DFT results

Formula & Space group & System & Method & Remark & Result \\
\hline
RbAu3Se2 & P-3m1 & +0.75% uniaxial strain along [0001] & WC & - & computed bandgap 1.1 eV \\
CoNi$_3$Ge$_2$O$_8$ & Pmc2$_1$ & - & PBE+U & - & cell length a 6.046 Å; b-axis lattice constant 4.952 Å; length of lattice vector c 10.36 Å \\
L12 SiNi$_3$ & - & in the unit cell of PtNi$_3$ & DFT (PBEsol) & - & average band velocity magnitude at E$_F$ 1.542 10⁵ m/s; maximum site-projected spin moment 0.000 μ_B; isotropically averaged Drude plasma energy 1.635 eV; direction-averaged resistivity scaling figure of merit (ρ$_{0λ}$) 27.29 10⁻¹⁶ Ω m² \\
Ge2HfZrO6 & R3m & - & SevenNet-0 (machine-learned potential) & - & average volume per atom 15 Å^3/atom \\
MoSeTe & R3m & [1$\bar{1}$00], [0001] shear strain component = +4.5% & PBE+D3(BJ) & without LO-TO splitting & highest-frequency Γ mode without LO–TO splitting 318 cm-1 \\
I-AuBr & - & +2% (110) biaxial strain, out-of-plane dimension fixed & PBE+D3(BJ) & - & strain-induced change in total energy 2.710 meV per atom; average in-plane stress (tensile positive) 0.711 GPa \\
Pt$_8$GeSi$_7$ & Pm & [100], [001] shear strain component = +4.5% & DFT (PBEsol) & - & average nearest-neighbor distance ⟨d$_{NN}$⟩ 2.419 Å; shortest Ge–X distance (X in the first shell) 2.447 Å; largest Ge–ligand distance in the first coordination shell 2.902 Å \\
CoAgAl$_6$ & P$\bar{6}$m2 & - & DFT (PBE) & - & average volume per atom 16 Å^3/atom \\
Ga$_3$AlP$_2$As$_2$ & Cm & [001] axis strained uniaxially by +0.75% & DFT (PBE) & - & strain-induced change in total energy 0.448 meV per atom; uniaxial stress σ (positive in tension) 0.865 GPa \\
MgCdTe2 & P-4m2 & -1.2% uniaxial strain along [001] & SevenNet-l3i5 (machine-learned potential) & without LO-TO splitting & highest-frequency Γ mode without LO–TO splitting 227 cm-1 \\
Mn$_2$Rh$_3$Ni$_3$ & P$\bar{4}$m2 & - & DFT (LDA) & - & total magnetic moment per atom 0.7 Bohr magnetons per atom \\
Ga$_5$AlP$_5$As & Cm & (001) in-plane biaxial strain of +1% & DFT (LDA) & doubtful & effective mass of electrons 0.25 mₑ \\